Simulation summary

Zr(NEtMe)4 adsorbed on amorphous Al2O3 with 7.2 OH per nm², not dissociated, surface concentration 0.45E14 cm-2 | HSE06-D3//r2SCAN+rVV10 (remark: not checked against measurements; one small patch, and a learned potential made the glass; the surface is metastable, as it has a lower form; at best metastable, as a reacted form is lower in r2SCAN+rVV10; a bond of the surface opens) | E_ad (negative values indicate attraction to the surface): -1.88 eV
an adlayer of SiCl on Si-terminated Mo5Si3(110), 1.01 nm² cell | r2SCAN+rVV10//rev-vdW-DF2 (remark: not checked against measurements) | E_f/adsorbate (mean) at 1.0 per nm², gas references SiH₄, HCl and H₂: -1.48 eV | E_f/adsorbate (mean) at 2.0 per nm², gas references SiH₄, HCl and H₂: -1.48 eV | E_f/adsorbate (mean) at 3.0 per nm², gas references SiH₄, HCl and H₂: -1.48 eV | E_f/adsorbate (mean) at 4.0 per nm², gas references SiH₄, HCl and H₂: -1.41 eV | E_f/adsorbate (mean) at 6.0 per nm², gas references SiH₄, HCl and H₂: -1.42 eV | E_f/adsorbate (mean) at 7.0 per nm², gas references SiH₄, HCl and H₂: -1.34 eV
F interstitial in 5:1:3 (In:Ga:Zn) amorphous In-Ga-Zn oxide, fluoride site in the -1 state, F–cation distances 2.02 Å (Zn), 2.33 Å (In), 2.38 Å (In), E_F at the CB edge, vs. ½F₂ | HISS (remark: a learned potential made the glass; not checked against measurements; one site in one model) | E^f (q = -1): -3.51 eV
Ta₂O₅ glass, reaction Ta-O + H2 → Ta-H + H-O of one molecule with one Ta-O bond, a single typical 1.95 Å bond between the attacked Ta (bound to 6 O) and the leaving O (bound to 2 Ta, bond angle 145°) | rev-vdW-DF2 on r2SCAN+rVV10 geometries (remark: the same calculation in r2SCAN+rVV10 missed its lab check on reaction energies; a learned potential made the glass; other bonds change too; the search is unsure in glasses with a metal; reducing the cations instead may be far more favourable; the attacked bond doesn't fully break) | product-state energy with the free molecule plus empty glass as the zero of energy (negative = more stable): 1.40 eV